1. Al5Mo [P6_322, no. 182]: HSE06 density of states within about 0.4 eV of the Fermi level 0.143 states/eV per atom